Task: estimate the r²SCAN+rVV10 result for Sn3S4 in C2/m.
Answer: density 4.75 g/cm³, energy above competing phases 90 meV/atom and cohesive energy 3.68 eV/atom

Task: estimate the r²SCAN+rVV10 result for WO(SO4)2 in P21/c.
Answer: density 3.98 g/cm³, energy above competing phases 22 meV/atom and cohesive energy 4.92 eV/atom

Q: What does r²SCAN+rVV10 give for NbIrTe4 in P2/m (without spin polarization)?
A: The density is 8.08 g/cm³, the cohesive energy is 4.35 eV/atom and the states at Fermi level is 0.313 per eV per atom.

Q: What does r2SCAN give for Na7Sr8CaMn8H48 in F222?
A: The density is 2.86 g/cm³, the energy above competing phases is -1 meV/atom and the cohesive energy is 2.62 eV/atom.

Task: estimate the r2SCAN result for hP12-WB2 in P63/mmc.
Answer: density 12.45 g/cm³, cohesive energy 7.12 eV/atom and states at Fermi level 0.25 per eV per atom
In experiments on WB2 (hexagonal), the density is 12.75 g/cm³.

Task: estimate the r2SCAN result for LaNi5In in P6_3/mmc.
Answer: density 8.75 g/cm³, energy above competing phases 0 meV/atom, cohesive energy 4.49 eV/atom and states at Fermi level 0.80 per eV per atom

Q: What does r2SCAN give for MgNi2F6 in P4_2/mnm?
A: The density is 4.30 g/cm³, the energy above competing phases is 4 meV/atom and the cohesive energy is 4.58 eV/atom.

Q: What does r2SCAN give for MgB9N in R-3m?
A: The density is 2.60 g/cm³, the energy above competing phases is -67 meV/atom and the cohesive energy is 6.09 eV/atom.
As measured, it has a density of 2.57 g/cm³ (trigonal, X-ray density from lattice parameters).